Calculations on Y4Sc3Pd4 (Cmc21, no. 36) (no spin) with r²SCAN yield an E_f of -0.59 eV/atom. With r²SCAN, we obtain for Ba2SrNiNb2O9 (P-3m1, no. 164) a magnetic moment per atom of 0.00 Bohr magnetons per atom. With HSE, we obtain for MgZn10Al18HfO40 (C2/m, no. 12) a calculated band gap of 3.42 eV. Calculations on Sr5Ta6O20 (P-1) with r2SCAN+rVV10 yield a ρ_calc of 7.19 g/cm3, an energy relative to competing phases of 18 meV/atom and an E_coh per atom of 7.11 eV/atom.